Computed values

a film of TiAl2 on CdS(000-1) was studied in r2SCAN, where its interface energy per unit area equals 0.02 J/m^2. Within r²SCAN with HSE06 band edges, a film of TiP on Ge(110) (remark: this method failed its lab check) is found to have an n-type SBH of 0.45 eV and a p-type SBH of 0.21 eV. Within r2SCAN, a film of Pd2As on AlGaN2(10-10) is found to have an interface energy per unit area of 1.79 J/m^2. the β-(Al0.25Ga0.75)2O3/β-(Al0.375Ga0.625)2O3 interface, pseudomorphic on β-Ga2O3(010) was studied in a dielectric-dependent hybrid with spin–orbit coupling, where its conduction-band offset (β-(Al0.375Ga0.625)2O3 minus β-(Al0.25Ga0.75)2O3) equals 0.279 eV, its theoretical band gap of β-(Al0.25Ga0.75)2O3 equals 5.440 eV and its theoretical band gap of β-(Al0.375Ga0.625)2O3 equals 5.781 eV. Within r²SCAN+rVV10 with HSE06 band edges, I4/mmm Li2CN2(100) on P42/mnm SnO2(110) is found to have a valence-band offset (Li2CN2 minus SnO2) of 1.88 eV and a conduction-band offset (Li2CN2 minus SnO2) of 3.95 eV. crystalline Ta3MoC4/amorphous Al2O3, with 7 interfacial O atoms per nm² was studied in r2SCAN (remark: a learned potential made the glass), where its work function of the metal surface exposed by separating the interface equals 5.279 eV. P6/mmm HfB2(10-11) on P63mc BeO(11-20) was studied in r²SCAN+rVV10, where its minimum interfacial distance equals 1.71 Å and its interface dipole potential step ΔV equals 0.73 eV. a film of V3Sb on diamond(110) was studied in r²SCAN with HSE06 band edges (remark: this method failed its lab check), where its n-type SBH equals 4.40 eV and its p-type SBH equals 0.89 eV. Within r²SCAN with HSE06 band edges, crystalline Cr/amorphous Al2O3, with 2 interfacial O atoms per nm² (remark: a learned potential made the glass; doubtful) is found to have a p-type SBH of 4.015 eV. the InAlAs (37.5% In)/In0.4375Al0.5625As0.875P0.125 interface, pseudomorphic on InP(001) was studied in HSE06 with spin–orbit coupling, where its conduction-band offset (In0.4375Al0.5625As0.875P0.125 minus In0.375Al0.625As) equals -0.042 eV, its valence-band offset (In0.375Al0.625As minus In0.4375Al0.5625As0.875P0.125) equals 0.027 eV, its theoretical band gap of In0.375Al0.625As equals 1.611 eV and its theoretical band gap of In0.4375Al0.5625As0.875P0.125 equals 1.596 eV. orthorhombic BiVO4(001) on Ba4Ta2O9(0001) was studied in r²SCAN+rVV10, where its work of separation per unit area equals 0.26 J/m^2, its minimum interfacial distance equals 2.80 Å and its interface dipole potential step ΔV equals 1.30 eV. Within r²SCAN+rVV10, I4/mmm La2BiO2(103) on I4/mcm KInTe2(211) (remark: this method failed a lab check: work of separation) is found to have a work of separation per unit area of 0.75 J/m^2. hexagonal GaN(10-10) deposited on 6H SiC(0001)A, coincidence cell 2 was studied in HSE06 (remark: this method missed its lab check), where its valence-band offset (GaN minus SiC) equals -0.82 eV and its conduction-band offset (GaN minus SiC) equals -0.51 eV. the Cr(110)–V-terminated 211 MAX-type V2AlC(0001) interface was studied in r²SCAN+rVV10, where its interface separation energy equals 5.06 J/m^2, its min(W_sep, 2γ_metal) equals 5.06 J/m^2, its θc equals 52 degrees and its interlayer distance at the interface equals 2.25 Å. Within r²SCAN with hybrid band edges, 1L MoTe2 covered by amorphous Ge0.7Hf0.3O2 (remark: a learned potential made the glass; this method failed its lab check) is found to have a conduction band discontinuity (Ge0.7Hf0.3O2 relative to MoTe2) of 0.356 eV and a valence band discontinuity (hole barrier) of 4.856 eV. crystalline Mo3WN4/amorphous Al2O3, with 4.5 interfacial O atoms per nm² was studied in r²SCAN with HSE06 band edges (remark: a learned potential made the glass; doubtful), where its p-type SBH equals 3.152 eV. the Fe(110)–scheelite-type CaWO4(001) interface was studied in r²SCAN+rVV10, where its interlayer distance at the interface equals 1.63 Å. Within HSE06 with spin–orbit coupling, the GeSn (6.25% Sn)/In0.125Al0.3125Ga0.5625P0.875Sb0.125 interface, pseudomorphic on Ge(110) (remark: this method failed a lab check: barrier for electrons) is found to have a conduction-band offset (In0.125Al0.3125Ga0.5625P0.875Sb0.125 minus Ge0.9375Sn0.0625) of 0.291 eV. Within r²SCAN+rVV10, the CuZn(110)–Mo-terminated A15-type Mo3Si(110) interface is found to have an interface separation energy of 4.34 J/m^2, a min(W_sep, 2γ_metal) of 3.23 J/m^2, a θc of 0 degrees and an interlayer distance at the interface of 1.68 Å. a film of TiIr3 on GaP(001) was studied in r²SCAN with HSE06 band edges (remark: this method failed its lab check), where its n-type SBH equals 1.03 eV and its p-type SBH equals 1.20 eV. TiN(001) on YOF(0001) (rhombohedral oxyfluoride structure) was studied in r²SCAN+rVV10 with HSE06 band edges, where its n-type SBH equals 1.61 eV. Within r²SCAN+rVV10, Ta2O5(100) on rhombohedral Ga2O3(01-12) is found to have a work of separation per unit area of 2.84 J/m^2, a minimum interfacial distance of 1.92 Å and an interface dipole potential step ΔV of 1.00 eV. Within r²SCAN+rVV10, P21/c La2Si2O7(001) on P63mc BeO(10-10) is found to have a work of separation per unit area of 1.32 J/m^2, a minimum interfacial distance of 1.66 Å and an interface dipole potential step ΔV of -1.21 eV. a RuAl(111)/hexagonal MoS2(0001) Schottky contact was studied in r²SCAN+rVV10 with HSE06 band edges (remark: this method failed a lab check: a barrier's change between two metals on one substrate), where its n-type SBH equals 0.74 eV and its p-type SBH equals 0.71 eV.